DFT results

According to GW (G0W0@PBE), ScAlN2 [C2/m] (-3% uniaxial strain along [001]) has a computed band-gap energy of 1.7 eV.

At the DFT (LDA) level, Sm2YCdZn4 [R-3m] (under uniaxial strain of -3% in the [0001] direction) shows a strain averaged over the two transverse directions of 0.590 %.